Relaxed structures from a DFT study of the recoil ejection of Pd from the surface of bare Pd(111)

They can include metastable forms, forms that only their symmetry keeps from distorting, and reference structures, such as a clean host or a free molecule. Many lattices were held, and may come from another functional. Learned potentials proposed many of the starting structures, and made any amorphous part.

A slab (60 Pd atoms, net moment 24.7 μB), relaxed in r2SCAN with the first 24 atoms held:
60
Lattice="9.5295 0 0 -4.7647 8.2528 0 0 0 23" pbc="T T F"
Pd 3.176 0 2
Pd 7.941 0 2
Pd 0.794 1.375 2
Pd 5.559 1.375 2
Pd -1.588 2.751 2
Pd 3.176 2.751 2
Pd 0.794 4.126 2
Pd 5.559 4.126 2
Pd -1.588 5.502 2
Pd 3.176 5.502 2
Pd -3.971 6.877 2
Pd 0.794 6.877 2
Pd 1.588 0 4.246
Pd 6.353 0 4.246
Pd -0.794 1.375 4.246
Pd 3.971 1.375 4.246
Pd 1.588 2.751 4.246
Pd 6.353 2.751 4.246
Pd -0.794 4.126 4.246
Pd 3.971 4.126 4.246
Pd -3.177 5.502 4.246
Pd 1.588 5.502 4.246
Pd -0.794 6.877 4.246
Pd 3.971 6.877 4.246
Pd 0 0 6.499
Pd 4.765 0 6.499
Pd 2.382 1.375 6.499
Pd 7.147 1.375 6.499
Pd 0 2.751 6.499
Pd 4.765 2.751 6.5
Pd -2.383 4.126 6.499
Pd 2.382 4.126 6.499
Pd 0 5.502 6.499
Pd 4.765 5.502 6.5
Pd -2.382 6.877 6.499
Pd 2.382 6.877 6.499
Pd 3.176 0.001 8.759
Pd 7.941 0.001 8.758
Pd 0.794 1.376 8.758
Pd 5.559 1.377 8.759
Pd -1.588 2.752 8.758
Pd 3.177 2.752 8.758
Pd 0.794 4.127 8.758
Pd 5.559 4.128 8.759
Pd -1.589 5.503 8.759
Pd 3.176 5.503 8.758
Pd -3.971 6.878 8.759
Pd 0.794 6.878 8.758
Pd 1.593 0.01 11.032
Pd 6.358 0.011 11.032
Pd -0.789 1.386 11.031
Pd 3.976 1.386 11.032
Pd 1.593 2.761 11.032
Pd 6.358 2.761 11.032
Pd -0.789 4.137 11.031
Pd 3.976 4.137 11.032
Pd -3.171 5.512 11.032
Pd 1.594 5.512 11.032
Pd -0.789 6.887 11.032
Pd 3.976 6.888 11.032
